HSE06 hybrid DFT run on Hf6VC7 (space group #12) finished: density of states within about 0.4 eV of the Fermi energy = 0.168 states/eV per atom
HSEsol run on ZrTi3N (space group #221) finished: density of states within about 0.4 eV of the Fermi energy = 0.736 states/eV per atom
HSE06 hybrid DFT run on Ta2TiC3 (space group #164), neutral Ta(Ti), 48-atom cell finished: density of states within about 0.4 eV of the Fermi energy = 0.265 states/eV per atom
HSE12s run on Mn3Fe4 (space group #146) finished: density of states within about 0.4 eV of the Fermi energy = 0.410 states/eV per atom, spin polarization near E_F = -46.04 %, largest atomic spin magnetic moment = 3.807 μ_B
HSE12s run on BaMgIn2Ga2 (space group #164) finished: density of states within about 0.4 eV of the Fermi energy = 0.430 states/eV per atom
r2SCAN meta-GGA run on Ca2MgCu3As4 (space group #115), Au(Cu) (4-fold site), 1 in 12 finished: density of states within about 0.4 eV of the Fermi energy = 0.131 states/eV per atom
r2SCAN meta-GGA run on Mg7InSn2 (space group #139), neutral Vac(Sn), 30-atom cell finished: density of states within about 0.4 eV of the Fermi energy = 0.309 states/eV per atom
HSE06 hybrid DFT run on Pt3In2 (space group #194), Ca(Pt), 1 in 24 finished: density of states within about 0.4 eV of the Fermi energy = 0.206 states/eV per atom